Simulation summary

DFT-PBEsol predicts that Pd5Ge2Si3 (P4/mmm) has a formation energy per atom of -0.37 eV per atom. HSE06+D3(BJ) gives InGaS3 (Cmc21) (-1% uniaxial strain along [100]) a lowest optical phonon frequency at Γ (imaginary shown as negative) of 44.33 cm^-1. PET-OMAD-S (machine-learned potential) gives ordered Sc$_{0.25}$In$_{0.25}$Al$_{0.5}$N (I$\bar{4}$, #82) a G$_{Hill}$ of 65.09 GPa, a Hill Young's modulus E$_{H}$ of 172.5 GPa, an elastic stiffness coefficient c$_{11}$ of 221.8 GPa, an elastic stiffness coefficient c$_{12}$ of 141.9 GPa, an elastic stiffness coefficient c$_{13}$ of 137.5 GPa and an elastic stiffness coefficient c$_{33}$ of 203.9 GPa. DFT-PBEsol predicts that ordered Mg$_{0.25}$Zn$_{0.75}$Te (Pm, #6) (remark: without LO-TO splitting) has a highest-frequency Γ mode without LO–TO splitting of 269 cm^-1.